Computed values

* TiSi (titanium monosilicide) (Cmmm): PBE density of states within about 0.4 eV of the Fermi level 0.624 states/eV per atom
* YBa2Cu3O7 (Pmmm), N substituting for O (site 2 of 4), 14.3% N: r2SCAN density of states within about 0.4 eV of the Fermi level 0.467 states/eV per atom
* RuCuAl2 (P4/mmm): LDA density of states within about 0.4 eV of the Fermi level 0.384 states/eV per atom
* MoVS2Se2 (P3m1): WC density of states within about 0.4 eV of the Fermi level 0.313 states/eV per atom, spin polarisation near the Fermi level -19.71 %, largest spin moment on one atom 0.655 μB
* Ti2NbCN2 (Imm2): optB88-vdW density of states within about 0.4 eV of the Fermi level 0.391 states/eV per atom
* La2Sb (I4/mmm): LDA density of states within about 0.4 eV of the Fermi level 1.137 states/eV per atom
* TiTaC2 (R-3m): rev-vdW-DF2 density of states within about 0.4 eV of the Fermi level 0.293 states/eV per atom
* monoclinic barium bismuthate (C2/m): MS2 density of states within about 0.4 eV of the Fermi level 0.064 states/eV per atom
* Au (gold), substitutional Ag, 1 in every 27 substituted: PBE (remark: doubtful) density of states within about 0.4 eV of the Fermi level 0.340 states/eV per atom
* TiMoWSnS8 (P-1): r2SCAN density of states within about 0.4 eV of the Fermi level 0.434 states/eV per atom
* cubic Laves phase Be2Ta: r2SCAN+SOC density of states within about 0.4 eV of the Fermi level 0.583 states/eV per atom
* Hf2TaNbC4 (C2/m), substitutional Y impurity at the Hf site (site 3 of 3), 25% Y doping: r2SCAN density of states within about 0.4 eV of the Fermi level 0.259 states/eV per atom
* NbW2ReS8 (Pmm2): r2SCAN+rVV10 density of states within about 0.4 eV of the Fermi level 0.324 states/eV per atom
* NiZnSe2 (R-3m), substitutional Ga impurity at the Zn site, biaxial ε∥ = -1.6% in (0001) ({111} in cubic indices), 1/7 substitution: LDA density of states within about 0.4 eV of the Fermi level 0.592 states/eV per atom
* TaWCN (Pmm2): PBE density of states within about 0.4 eV of the Fermi level 0.102 states/eV per atom, shear modulus (Hill average) 248.5 GPa, Young's modulus (Hill average) 603.5 GPa, Poisson's ratio (Hill average) 0.214
* CrAs (chromium arsenide) (Pnma), (010) facet, 3.6 Å thick film: r2SCAN density of states within about 0.4 eV of the Fermi level 0.308 states/eV per atom, spin polarisation near the Fermi level 88.46 %, largest spin moment on one atom 3.302 μB
* RuRhCoAl3 (Amm2), neutral Rh vacancy, 24 atoms per supercell: PBE density of states within about 0.4 eV of the Fermi level 0.412 states/eV per atom
* WSnTe4 (Imma): PBEsol density of states within about 0.4 eV of the Fermi level 0.534 states/eV per atom
* Ti4Nb3Al9 (P4/mmm), neutral antisite Ti on the Al sublattice (next to 8 Al and 4 Ti), 32 atoms per supercell: LAK density of states within about 0.4 eV of the Fermi level 0.561 states/eV per atom
* Sn2GeSi5 (R3m): PBEsol density of states within about 0.4 eV of the Fermi level 0.075 states/eV per atom
* SnSiGe8C2 (Cm): AM05 density of states within about 0.4 eV of the Fermi level 0.091 states/eV per atom
* NbW3 (Fm-3m): AM05 density of states within about 0.4 eV of the Fermi level 0.396 states/eV per atom, shear modulus (Hill average) 129.0 GPa, Young's modulus (Hill average) 337.2 GPa, highest zone-centre vibration of the computed cell 249.1 cm⁻¹, energy of mixing from Nb and W in the Im-3m structure -71.53 meV/atom, Poisson's ratio (Hill average) 0.307
* Zr5C2N3 (R-3m), substitutional Hf impurity at the Zr site (site 3 of 3), 20% Hf doping: PBEsol density of states within about 0.4 eV of the Fermi level 0.252 states/eV per atom
* Sr2AsH (P4/mmm), substitutional Te impurity at the As site, -1% biaxial strain in the (001) plane (indexed on the ordered cell), 1 in 8: PBEsol density of states within about 0.4 eV of the Fermi level 0.121 states/eV per atom